First-principles data

Crystal & Symmetry & Method & Incompressibility [GPa] \\
\hline
tetragonal Cu₂ZnCl₄ & I4̄2m & MACE-MPA-0 (machine-learned potential) & 16 \\
CV2 & P-3m1 & SevenNet-0 (machine-learned potential) & 212 \\
tetragonal MgScRhPt & P4̄2m & MACE-MPA-0 (machine-learned potential) & 131 \\
hexagonal Al₃Y₃AgCuHg & P6̄ & PET-MAD-S 1.6 (machine-learned potential) & 74 \\
monoclinic In₃BAs₄ & Cm & SevenNet-l3i5+D3(BJ) (machine-learned potential) & 40 \\
rhombohedral Cu₂Cr₃VS₈ & R3̄m & SevenNet-0 (machine-learned potential) & 96 \\
Pb5CdSe3S3 & P4/mmm & LDA & 62 \\
orthorhombic LaIrGaSi & Cmcm & HSE06 & 112 \\